Simulation summary

Crystal & Symmetry & Case & Theory & Remark & ΔP$_{min}$, lowest principal value of the transition-state elastic dipole tensor less the orientational average of the ground-state one (P > 0 for expansion) [eV] & Intermediate principal value of the saddle-point elastic dipole tensor relative to the orientation-averaged ground state (positive = expansive) [eV] & Maximum eigenvalue of the elastic dipole difference P$_{saddle}$ − ⟨P$_{gs}$⟩, with ⟨ ⟩ the average over orientations (positive = expansive) [eV] \\
\hline
tetragonal germanium dioxide & - & diffusion of O-site S via O vacancies, path: the lowest for long-range travel, charge 0 & hybrid DFT (HSE06) & a rival form or path lies close; not checked against measurements & 14.5 & 20.7 & 28.9 \\
cubic indium phosphide & F$\bar{4}$3m & interstitial Sn diffusion, path: the lowest for long-range travel, charge 0 & hybrid DFT (HSE06) & a rival form or path lies close; the same calculation in r2SCAN missed its lab check & -2.0 & -1.0 & 2.8 \\
c-boron nitride & - & interstitial Cr diffusion, path: the lowest for long-range travel, charge 0 & DFT (PBEsol) & not checked against measurements & -30.4 & 2.6 & 41.7 \\
bixbyite yttrium oxide & - & diffusion of O-site N via O vacancies, path: the lowest for long-range travel, charge -1 & hybrid DFT (HSE06) & a rival form or path lies close; not checked against measurements & -2.6 & 1.8 & 5.5 \\
MgO & Fm-3m & He migration by the interstitial mechanism, path: the lowest for long-range travel, charge 0 & hybrid DFT (HSE06) & not checked against measurements & -5.7 & 4.2 & 11.8 \\
face-centered cubic silver & - & diffusion of Ag-site In via Ag vacancies, path: the lowest for long-range travel & DFT (r2SCAN) & a rival form or path lies close; the same calculation in PBEsol missed its lab check & -0.1 & 0.5 & 5.5 \\
c-boron arsenide & - & interstitial Cl diffusion, path: the lowest for long-range travel, charge -1 & hybrid DFT (HSE06) & not checked against measurements & -12.9 & 4.1 & 5.2 \\